Computed values

tin-doped Al39Ga9N48 subjected to +1.5% strain | r²SCAN (Freysoldt) | energy depth of the (+/−) defect level: 0.301 eV | effective electron correlation energy U: -0.0893 eV | optical ionization energy: 1.46 eV